{"formula": "barium arsenide Ba4As3", "sg": "I-43d, No. 220", "xc": "r²SCAN+rVV10", "distance between the nearest barium and arsenic atoms [Å]": 3.30}
{"formula": "ordered Mn3Ge0.5Si0.5", "sg": "Amm2, No. 38", "xc": "DFT (r2SCAN)", "magnetization [T]": 0.55, "DOS spin polarization at EF [%]": -22}